Within rev-vdW-DF2, the band of the antisymmetric C-H stretch of CH3 bonded to N (the lower in wavenumber of 2 such; one mode per cell) at the reacting site after the step O-H* + SiMe2(NMe2)2 → O-SiMe(NMe2)2* + CH4 on amorphous SiO2 with 4.1 OH per nm² (1.5 nm² cell) (remark: one small patch, and a learned potential made the glass; the product may have lower forms) is found to have an average length of the bonds undergoing the stretching vibration of 1.104 angstrom.

The band of the antisymmetric Si-C stretch of CH3 bonded to Si (mixed with the rock of CH3 bonded to Si; one mode per cell) at the reacting site after the step Si-H* + SiMe3(NMe2) → Si-SiMe3* + HNMe2 on Si(110) with 100% of its topmost atoms present as Si–H (one H each) (in-plane cell area of 1.3 nm²) was studied in rev-vdW-DF2 (remark: the product may have lower forms), where its average length of the bonds undergoing the stretching vibration equals 1.887 angstrom.